Computed values

tetragonal AgZn₂BO₄ [I-42m] / r2SCANh / calculated E_gap 1.84 eV
TlFe2Cl6 [P-31m], (20-21) surface / r2SCAN / E_surf 0.12 J m⁻²
Ca2HoBiMn4O12 [Pm] / r2SCAN (remark: 4f moments left out) / largest local moment 2.98 μB / magnetisation μ0M 0.75 T / abs((N_↑ − N_↓)/(N_↑ + N_↓)) at EF 100 % / FM stabilisation energy against the most favourable competing order 26 meV per magnetic atom
Gd2Mo3O12 [C2/c] / Boltzmann equation in r2SCAN+U / r2SCAN+U average phonon linewidth-to-frequency ratio at 300 K 4.5 %
orthorhombic ZnGeN₂ [Pna2₁] / HSE06 / calculated minimum direct energy gap 3.27 eV [expt.: band gap 3.3 eV (orthorhombic, direct)]
Y2O2(O2) [C2/m] / DD-r2SCANH with spin-orbit coupling / DD-r²SCANH Eg(min. direct) − Eg(fundamental) 0.15 eV
rhombohedral Zr₂Ta₂C₃ [R-3m], spin-orbit: if heavy / the bands' velocities (r2SCAN, with PBEsol's spin-orbit correction) / plasma frequency (r2SCAN, with any SOC correction) 3.71 eV
MgRhP [P63/mmc] / r2SCAN+rVV10 / B0 109 GPa
orthorhombic Cr₂B₃ [Cmcm] / LDA / magnetic moment per atom 0.00 μB/atom
paratellurite (TeO₂) / Boltzmann equation in the hybrid HSE06 / off-diagonal fraction κOD/κL at 300 K from phonon Boltzmann transport at the HSE06 level 10.49 % / lattice thermal conductivity anisotropy ratio κ_max/κ_min at 300 K (BTE, HSE06) 1.05 / HSE06 lattice thermal conductivity along the least conductive direction at 300 K 3.10 W/m-K / avg. phonon linewidth/frequency (300 K, BTE, HSE06) 3.19 % / average lattice thermal conductivity at 300 K from the Boltzmann transport equation (HSE06) 3.16 W/m-K [expt.: thermal conductivity 3 W/(m K) (paratellurite, single crystal)]
rhombohedral ZrNb₃C₄ [R-3m] / r2SCAN / r2SCAN plasma frequency 5.60 eV / r2SCAN resistivity of a square wire of width 8 nm at 300 K 49.1 μΩ·cm / ρph(77 K) from Ziman's formula with r2SCAN 4.15 μΩ·cm / Drude mean free time of electrons at 300 K from the r2SCAN functional 4.5 fs / phonon-limited (1/ρ)(dρ/dT) at T = 300 K from r2SCAN 0.414 % per K / resistivity anisotropy ρ_max/ρ_min (r2SCAN) 1.02
θ-Fe4Al13 [C2/m] / r2SCAN+DMFT at 600 K with a fixed double counting (remark: with mostly assumed scattering) / κel (DMFT, PM phase, T = 600 K) 6.8 W/m-K